DFT results

* Ir(C2H4) adsorbed on Ir(111) precovered with 5.8 N per nm², 1.03 nm² cell: rev-vdW-DF2 shortest bond from adsorbate Ir to surface Ir 2.64 Å, longest Ir-C bond length within the adsorbate 2.15 Å, C-H bond length within the adsorbate 1.09 Å, C-C bond length within the adsorbate 1.42 Å